Crystal & Space group & Functional & Result \\
\hline
CsNpPuO6 & #12 & r²SCAN shifted to the HSE06 gap & n (λ = 589 nm, E at 25° to c) 2.12; refractive index n at 10° from [100] (λ = 589 nm) 2.24; real part of the refractive index for E ∥ b at 589 nm 2.39 \\
Rb4GeS4 & #137 & HSE & calculated minimum direct band gap 3.60 eV; calculated Eg (with SOC) 3.59 eV \\